Compound  Symmetry  System  Method  Remark  Result  expt.
CoNi3Cu4  P-4m2, No. 115  -  PET-OMat-S (machine-learned potential)  -  C44 100.6 GPa; νH 0.327; polycrystalline P-wave velocity 5.418 km/s; aggregate shear-wave velocity VS 2.745 km/s; Debye temperature ΘD from the average sound velocity 408.9 K  -
C22H19NOSe  P1, No. 1  under 1 GPa pressure  LDA  -  calculated band gap 1.90 eV  -
Ba3ZrTi2O9  Pmm2  +2% biaxial strain in the (010) plane  LDA  doubtful  harmonic mean of the directional hole effective masses 1.305 m0  -
chalcopyrite CuGaTe2  I-42d  -  r2SCAN  -  electron effective mass 0.07 m0  -
Ti2Ag3  I4/mmm, No. 139  -  HSE06  -  ΔEf 0.10 eV atom⁻¹  -
CoAlCl6  C2/c, No. 15  -  SCAN+rVV10  doubtful  harmonic mean of the directional hole effective masses 2.898 m0  -
C10H8Cl2AgI2N2  P-1, No. 2  biaxially strained by -3.6% in the (001) plane, cell otherwise fixed  HSE06+D3(BJ)  -  density of electronic states g(E) within roughly 0.4 eV on either side of the Fermi level 0.099 states/eV per atom; strain-induced change in total energy 4.103 meV/atom; average in-plane normal stress (+ tensile, − compressive) -1.563 GPa  -
Hf4Ru3Co  Pmmm, No. 47  biaxially strained by +1% in the (001) plane, cell otherwise fixed  PBEsol  -  magnetic moment 0.08 μB/atom  -
Ta3Co2Cu  P4/mmm, No. 123  -  BEEF-vdW  -  density of electronic states g(E) within roughly 0.2 eV on either side of the Fermi level 1.060 states/eV per atom  -
RbBaTeF  P4/nmm, No. 129  -  PET-MAD-S 1.6+D3(BJ) (machine-learned potential)  -  shear modulus (VRH average) 13.85 GPa; E_VRH 35.67 GPa; C11 47.37 GPa; C12 11.29 GPa; C13 22.97 GPa; C33 44.80 GPa  -
V3O4Se2  P3m1  -  rVV10  -  ΔEf -1.51 eV atom⁻¹  -
MnCo2Pt9  P4/mmm, No. 123  -  PBEsol  -  lowest optical-branch frequency at the BZ center (negative for an imaginary mode) 65.53 cm⁻¹  -
AmOBr  -  atomically thin sheet  TM  doubtful  density of electronic states g(E) within roughly 0.2 eV on either side of the Fermi level 1.348 states/eV per atom; near-EF spin polarization 100 %  -
MgScRhPt  P4/nmm  -  r2SCAN  -  ρ 9.497 g/cc; avg. NN distance rNN 2.743 Å  -
HfFe4Al  F-43m  spins up-up-down-down  PBEsol  doubtful  energy referenced to the calculation started from parallel spins 137.5 meV per Fe atom  -
TiZr6Bi  P-3, No. 147  -  r2SCAN  -  density of electronic states g(E) within roughly 0.4 eV on either side of the Fermi level 1.286 states/eV per atom; ΔE relative to the Pm-3 configuration -0.682 meV/atom  -
ZnS  Cmcm  -  r2SCAN0+SOC  -  calculated band gap 2.17 eV  ZnS (phase not stated): band gap = 3.68 eV (bulk, approximate value)
Cu2HgSiS2TeSe  P1, No. 1  (001) in-plane biaxial strain of -1.5%  PBEsol  doubtful: the gap is so narrow that the bands may be inverted  harmonic mean of the directional hole effective masses 0.169 m0  -
PtAuAs2  P-3m1, No. 164  -  LDA  -  K0 128 GPa  -
BaPdS2O  Cmcm, No. 63  -  HSE06  doubtful: it includes the strain energy of another functional's geometry  ΔEf -1.08 eV atom⁻¹  -
Ba2I3Br  P-3m1, No. 164  -  r2SCAN  -  volume 40.3 Å³ per atom  -
Li2AgTaSe2S2  Fmm2  -  r2SCAN  -  volume 23.8 Å³ per atom  -
Ag2MnSnS4  I-4, No. 82  -  LDA  doubtful: it includes the strain energy of another functional's geometry  ΔEf -0.31 eV atom⁻¹  -
Ba2PdNiSb2  P-6m2, No. 187  (0001) in-plane biaxial strain of +2.4%  v2-sregTM  -  density of electronic states g(E) within roughly 0.2 eV on either side of the Fermi level 0.807 states/eV per atom; near-EF spin polarization -32.26 %; maximum spin magnetic moment on a single atom 0.354 μ_B  -
PbSb2O6  P-31m  -  HSE06  -  calculated lowest direct bandgap 3.755 eV; harmonic mean of the directional hole effective masses 0.627 m0  -
RaPdCl6  R-3m, No. 166  -  BEEF-vdW  -  Debye temperature ΘD from the average sound velocity 149.1 K  -
SnPbGe4Si10  Amm2, No. 38  biaxially strained by +1.5% in the (010) plane, cell otherwise fixed  PET-OMAD-S (machine-learned potential)  -  strain-induced change in total energy 5.145 meV/atom; average in-plane normal stress (+ tensile, − compressive) 2.408 GPa  -
InGaAl3Sb5  Cm, No. 8  (001) in-plane biaxial strain of -0.8%  r2SCAN  doubtful  electron effective mass 0.17 m0  -
IrCo5Ag2  Amm2, No. 38  -1% [001] uniaxial strain  PBEsol  -  a-axis length 4.195 Å; b-axis length 5.474 Å; c 8.790 Å; ρ 11.56 g/cc; avg. NN distance rNN 2.459 Å; minimum first-shell distance around Co 2.373 Å  -
Nb3Co8Pt  P3m1, No. 156  under 12 GPa pressure  PBEsol+DMFT  -  largest long-lived d-shell local moment in the paramagnetic state 0.425 μ_B; highest instantaneous on-site magnetic moment of the d electrons 1.746 μ_B; quasi-particle mass in units of the bare band mass 1.538  -
Pd12In3Sn  P4/mmm, No. 123  -  HSE06  -  volume 16.0 Å³ per atom  -
Ca3Ag2Al  P4/mmm, No. 123  -  HISS  -  lowest optical-branch frequency at the BZ center (negative for an imaginary mode) 57.96 cm⁻¹  -